Computed values

At the BLYP level, the neutral Mgᵢ defect in Al1 Mg4 Sb1 (No. 166) (supercell of 24 atoms) (remark: doubtful) shows an electronic DOS in a window of about ±0.4 eV centered on the Fermi energy of 0.268 states/eV per atom.
At the r2SCAN level, the Cl_{O} defect (next to 1 Fe and 1 Nb) in Ba2 Fe1 Nb1 O6 (No. 123) (16.7% Cl-doped) (remark: not the ground state) shows an electronic DOS in a window of about ±0.4 eV centered on the Fermi energy of 0.208 states/eV per atom, a spin polarisation near the Fermi level of -62.99 %, a net magnetic moment of the simulation cell (spin only) of 3.889 Bohr magnetons and a maximum local spin moment of 3.660 Bohr magnetons.
According to LDA, Au1 Cd1 Li2 (No. 225) has an electronic DOS in a window of about ±0.4 eV centered on the Fermi energy of 0.298 states/eV per atom.
According to PBE, F6 Li1 Pt1 (No. 148) (remark: doubtful) has an electronic DOS in a window of about ±0.4 eV centered on the Fermi energy of 0.608 states/eV per atom.
According to r²SCAN+rVV10, C4 Nb2 Ta1 Ti1 (No. 10) has an electronic DOS in a window of about ±0.4 eV centered on the Fermi energy of 0.321 states/eV per atom.
At the r2SCAN level, C1 Si2 (No. 20) shows an electronic DOS in a window of about ±0.4 eV centered on the Fermi energy of 0.045 states/eV per atom.
At the LDA level, TaWO4 (Cmmm) (remark: doubtful: the cell's symmetry or starting geometry may have kept it from a lower structure) shows an electronic DOS in a window of about ±0.4 eV centered on the Fermi energy of 0.407 states/eV per atom.
According to revPBE, Nb1 O6 Sr2 Ti1 (No. 225) has an electronic DOS in a window of about ±0.4 eV centered on the Fermi energy of 0.212 states/eV per atom.